Simulation summary

1. an As vacancy near the interface of Al2O3 on cation-terminated In0.5Ga0.5As(001), 7.9 Å into the In0.5Ga0.5As from interface 1, the upper cation-terminated (001) face of In0.5Ga0.5As against Al2O3: HISS (remark: one site in one model; one charge is only metastable; the same calculation in HSE06 missed its lab check) (+1/0) charge transition level above the VBM of In0.5Ga0.5As 0.97 eV, (+1/-1) charge transition level above the VBM of In0.5Ga0.5As 0.95 eV, (0/-1) charge transition level above the VBM of In0.5Ga0.5As 0.94 eV, (-1/-2) charge transition level above the VBM of In0.5Ga0.5As 1.39 eV